First-principles data

Formula, Symmetry, Case, Functional, Remark, Result
cubic Mg₄Hf₄Cu₃AgZn₄, "P-43m, #215", -, optB86b-vdW, doubtful, mean density of states in a window of roughly ±0.4 eV centred on EF 0.377 states/eV per atom
monoclinic uranium titanium oxide (UTi₂O₆), "C2/m, #12", -, PBEsol+U, -, calculated band gap 1.09 eV
monoclinic potassium chromium selenide (KCr₅Se₈), "C2/m, #12", "neutral Vac(Se) (site 4 of 4), supercell size: 28 atoms, reference: pure elements", r2SCAN+rVV10, doubtful: it includes the strain energy of another functional's geometry, energy of formation 2.68 eV
filled skutterudite SrPt₄Ge₁₂, -, "Ga(Ge), site fraction 1/24", r²SCAN, -, mean density of states in a window of roughly ±0.4 eV centred on EF 0.462 states/eV per atom
tetragonal Al₂SiTe, "I-42d, #122", -, optB88-vdW, -, directionally averaged hole effective mass (harmonic mean) 0.260 mₑ
orthorhombic yttrium scandium indium nitride (Y₂ScInN₄), "Pmm2, #25", -, HSE, -, calculated minimum direct band gap 1.580 eV
tetragonal Sc₄RhPd₃ intermetallic, "P4/mmm, #123", "(110) facet, 4.5-Å-thick slab", PET-MAD-S 1.6 (machine-learned potential), -, surface formation energy 1.34 J m⁻²
Pb6S5Te, P-3m1, "Bi substituting for S (site 2 of 3), 1 in 15", HSE, doubtful, total spin magnetic moment of the cell 0.500 Bohr magnetons; largest local spin magnetic moment μ_spin 0.062 Bohr magnetons